DFT results

At the r2SCAN with HSE06 band edges level, Nb on Zr's site in SrZr4(AsO4)6 in R-3 (site 6c at 0 0 0.36, in the growth that favours it most) shows a defect formation energy with E_F halfway between the VBM and CBM of 0.29 eV.
According to r2SCAN with HSE06 band edges, Nb on Hf's site in Hf3O3N2 in Cm (site 2a at 0.05 0 0.68, in the growth that favours it most) has a defect formation energy with E_F halfway between the VBM and CBM of 0.81 eV.
According to r2SCAN+rVV10 with HSE06 band edges, a Mn dopant on a Sb site (Mn_{Sb}) in YSbSe3 in P21/m (in the growth limit that most favours this defect) (remark: further charges may be stable) has a defect formation energy with E_F halfway between the VBM and CBM of 0.25 eV.
At the r2SCAN with HSE06 band edges level, a F dopant on an O site (F_{O}) in Ca4Nb2O9 in P21/c (4e site, x = 0.17, y = 0.17, z = 0.55, in the growth limit that most favours the defect) (remark: further charges may be stable) shows a defect formation energy with E_F halfway between the VBM and CBM of -0.97 eV.
According to r2SCAN with HSE06 band edges, a Ti interstitial (Ti_{i}) in Ti3O3N2 in Cm (in equilibrium with the competing phases the host would decompose into) has a defect formation energy with E_F halfway between the VBM and CBM of -0.93 eV.
At the r2SCAN with HSE06 band edges level, Mg on Sc's site in Sc2WO6 in P42/mnm (in the growth that favours it most) (remark: further charges may be stable) shows a defect formation energy with E_F halfway between the VBM and CBM of 0.55 eV.
According to r2SCAN+rVV10 with HSE06 band edges, a rubidium-on-lithium antisite in LiRb5O2Te in No. 123 (in the growth that favours it most) has a defect formation energy with E_F halfway between the VBM and CBM of 0.80 eV.
According to r2SCAN with HSE06 band edges, a F dopant on an O site (F_{O}) in beta-silver vanadium trioxide in Cm (Wyckoff position 2a at (0.29, 0, 0.62), chemical potentials set by the host's decomposition phases) (remark: further charges may be stable) has a defect formation energy with E_F halfway between the VBM and CBM of 0.21 eV.